Formula & Space group & Case & Method & Remark & Substitution energy [eV] \\
\hline
ordered Hf0.5Ti0.5NiSn & Pmn21, No. 31 & bismuth incorporated on the tin sublattice (Bi_Sn) (next to 4 Hf, 4 Ni and 2 Ti), 1-in-8 replacement & RPBE & doubtful: it includes the strain energy of another functional's geometry & 0.88 \\
B3 beryllium telluride & - & antimony incorporated on the tellurium sublattice (Sb_Te), 1-in-16 replacement & r2SCAN meta-GGA & doubtful & 1.92 \\
HfSnSe4 & P-3m1, No. 164 & vanadium incorporated on the tin sublattice, 1-in-4 replacement & PBE+D3(BJ) & doubtful & -0.17 \\
SrMg2Sb2 & P-3m1, No. 164 & silver incorporated on the magnesium sublattice (Ag_Mg), 1-in-12 replacement & r2SCAN meta-GGA & - & 1.61 \\
Cs2SiSe4 & P-1 & Ga substituting for Si, 1 in 4 & GGA-PBEsol & - & 0.94 \\
ScTaB4 & Pmmm, No. 47 & niobium incorporated on the scandium sublattice (Nb_Sc), 1-in-4 replacement & MACE-MPA-0 (machine-learned potential) & - & 0.67 \\
In2GaAs3 & I-4m2 & P substituting for As (next to 2 Ga and 2 In), 1 in 15 & PET-OMAD-S+D3(BJ) (machine-learned potential) & - & -0.09 \\
Mn2IrGe & F-43m & As substituting for Ge, 1 in 8 & GGA-PBEsol & - & 0.68 \\
ordered Mg0.6Zn0.4O & I4/mmm, No. 139 & bismuth incorporated on the magnesium sublattice (Bi_Mg) (site 1 of 2), 1-in-15 replacement & PBE+D4 & doubtful: it includes the strain energy of another functional's geometry & 6.80 \\
Re3N & Amm2, No. 38 & niobium incorporated on the rhenium sublattice (Nb_Re) (12-fold site), +3% (11-20) epitaxial strain, dopant fraction 1/24 & GGA-PBEsol & - & -0.01 \\
HfZr & P-6m2 & Sc substituting for Zr, 1 in 18 & GGA-PBE & - & -0.12 \\
rocksalt tin antimonide & - & arsenic incorporated on the tin sublattice (As_Sn), 1-in-16 replacement & PET-OMAD-S (machine-learned potential) & - & 0.30 \\
silver chloride (AgCl) & R-3m, No. 166 & sulfur incorporated on the chlorine sublattice (S_Cl), +2.4% (111) epitaxial strain, dopant fraction 1/16 & SevenNet-0 (machine-learned potential) & doubtful: it relaxed to a cell whose proportions differ from the given one's by over 8% & 0.60 \\
Al4Te2SeS & P3m1 & Ge substituting for Al (site 2 of 4), 1 in 16 & MACE-MPA-0+D3(BJ) (machine-learned potential) & - & 1.01 \\
W3MoS8 & Pmm2 & Sb substituting for S (site 1 of 4), 1 in 16 & SevenNet-l3i5+D3(BJ) (machine-learned potential) & - & 2.20 \\
1T-tin disulfide & - & aluminum incorporated on the tin sublattice (Al_Sn), -1.2% (0001) epitaxial strain, dopant fraction 1/9 & r2SCAN+D3(BJ) & doubtful: it includes the strain energy of another functional's geometry & -0.33 \\
NbMoAl6 & P4/mmm, No. 123 & germanium incorporated on the aluminum sublattice (Ge_Al) (next to 8 Al and 4 Mo), 1-in-24 replacement & r2SCAN meta-GGA & doubtful: it includes the strain energy of another functional's geometry & 1.15 \\
ordered Ga0.75Al0.25As0.5P0.5 & P1, No. 1 & cadmium incorporated on the gallium sublattice (Cd_Ga) (site 3 of 3), 1-in-12 replacement & r2SCAN+rVV10 & doubtful: it includes the strain energy of another functional's geometry & 1.56 \\
TaNb2N3 & P-6m2, No. 187 & selenium incorporated on the nitrogen sublattice (Se_N) (next to 6 Nb), 1-in-12 replacement & SevenNet-0 (machine-learned potential) & - & 3.83 \\
TiSiC2 & P3m1, No. 156 & boron incorporated on the silicon sublattice (B_Si) (site 2 of 3), 1-in-9 replacement & LAK & doubtful: it includes the strain energy of another functional's geometry & 3.27 \\
ordered Si0.5Sn0.5 & Imm2, No. 44 & magnesium incorporated on the silicon sublattice (Mg_Si) (site 2 of 3), 1-in-15 replacement & PBE+D3(BJ) & doubtful & 0.58 \\
BiSi2NbO8 & I-4m2, No. 119 & nitrogen incorporated on the oxygen sublattice (N_O) (2-fold site), 1-in-24 replacement & GGA-PBE & doubtful: it includes the strain energy of another functional's geometry & 4.06 \\
GeSi7 & R3m & Ga substituting for Si (site 7 of 7), 1 in 28 & GGA-PBEsol & - & 0.63 \\
CGeSi6 & P3m1 & In substituting for Ge, 1 in 4 & SevenNet-l3i5 (machine-learned potential) & - & 1.29 \\
HfCoNiSi2 & C2/m, No. 12 & germanium incorporated on the silicon sublattice (Ge_Si) (next to 3 Co, 1 Ni and 1 Si), 1-in-12 replacement & r2SCAN+SOC & doubtful: it includes the strain energy of another functional's geometry & 0.87 \\
NbMoSe2Te2 & P-6m2, No. 187 & tantalum incorporated on the niobium sublattice (Ta_Nb), 1-in-4 replacement & GGA-PBE & doubtful: it includes the strain energy of another functional's geometry & 0.07 \\
hexagonal tantalum diboride & - & zirconium incorporated on the tantalum sublattice (Zr_Ta), +0.75% (0001) epitaxial strain, dopant fraction 1/8 & GGA-PBEsol & doubtful: it includes the strain energy of another functional's geometry & -1.26 \\
Fe2Ni & Immm, No. 71 & zinc incorporated on the nickel sublattice (Zn_Ni), 1-in-9 replacement & PET-OMat-S (machine-learned potential) & - & 0.16 \\
ordered AlTe0.5Se0.5 & - & tin incorporated on the aluminum sublattice (Sn_Al) (next to 1 Al and 3 Te) in a sheet, 1-in-18 replacement & GGA-PBE & - & 1.44 \\
HZn2PO5 & P-1, No. 2 & aluminum incorporated on the zinc sublattice (Al_Zn) (site 1 of 2), 1-in-8 replacement & PET-OMat-S+D3(BJ) (machine-learned potential) & - & -2.50 \\
Mg2SnPCl3 & P4/mmm, No. 123 & sulfur incorporated on the phosphorus sublattice (S_P), 1-in-4 replacement & MACE-MPA-0 (machine-learned potential) & - & -0.93 \\
TiPbS2Se2 & P3m1, No. 156 & antimony incorporated on the lead sublattice (Sb_Pb), 1-in-4 replacement & rev-vdW-DF2 & - & -0.65 \\